| Formula | Symmetry | Case | Method | Remark | Electron effective mass [m_e] | experimental value |
|---|---|---|---|---|---|---|
| rhombohedral Al$_2$LuLaO$_6$ | R3 | (0001)-plane biaxial strain: +1% | optB88-vdW | doubtful | 0.56 | - |
| BiInSb$_4$Se$_6$Te$_3$ | - | atomically thin sheet, biaxial strain ε$_∥$ = +1.2% | PBE | - | 0.29 | - |
| Sn2GeSiO8 | P2/m | +4.5% biaxial strain in the (001) plane, other dimensions held | PBEsol | - | 0.16 | - |
| wurtzite gallium monophosphide | P6$_3$mc | - | PBEsol | - | 0.18 | GaP (F-43m): electron mass = 0.25 m_e (n-type, cyclotron mass, B along [100], pulsed-field cyclotron resonance) |
| monoclinic ZnMgSi$_2$N$_4$ | P2$_1$ | under uniaxial strain of -0.8% in the [100] direction | PBE+D3 | - | 0.36 | - |
| orthorhombic lead zirconate titanate 50/50 | Amm2 | - | PBEsol | - | 0.85 | - |
| monoclinic SnSi$_5$Ge$_6$ | Cm | - | r2SCAN | - | 0.28 | - |
| orthorhombic Mn$_2$Ca$_3$O$_7$ | Cmcm | (001)-plane biaxial strain: -1.2% | LDA | doubtful: the gap is so narrow that the bands may be inverted | 1.40 | - |